{"compound": "V7Ga2O6", "space_group": "C2/m", "method": "DFT (PBEsol)", "atomic volume [Å^3/atom]": 10.4}
{"compound": "NaAuSe", "space_group": "Cmme", "method": "DD-RSH-CAM", "theoretical lowest direct bandgap [eV]": 3.761}
{"compound": "Mg2Hg3ZnS6", "space_group": "P3m1", "system": "at 0.5 GPa", "method": "hybrid DFT (HSE06)", "theoretical band gap E_g [eV]": 1.50}
{"compound": "Cd5S3Se2", "space_group": "Immm", "system": "+0.75% shear strain between [001] and [100]", "method": "PET-OMat-S (machine-learned potential)", "strain energy [meV atom⁻¹]": 0.145, "shear stress [GPa]": 0.266}
{"compound": "coesite (silicon(IV) oxide)", "system": "+1.6% biaxial strain in (010), no Poisson relaxation", "method": "hybrid DFT (HSE06)", "average nearest-neighbor distance [Å]": 1.619, "shortest center-to-vertex distance in the Si coordination polyhedron [Å]": 1.614, "maximum first-shell bond length around silicon [Å]": 1.628}
{"compound": "PdS5", "space_group": "C2/m", "method": "DFT (PBEsol)", "atomic volume [Å^3/atom]": 19.0}
{"compound": "Pt3Cu2Zn3", "space_group": "Immm", "method": "vdW-DF3-opt1", "DOS within ~0.2 eV of E_F [states/eV per atom]": 0.252}
{"compound": "HfMoWN3", "space_group": "Imm2", "system": "under 5 GPa pressure", "method": "DFT (PBEsol)", "DOS within ~0.2 eV of E_F [states/eV per atom]": 0.479}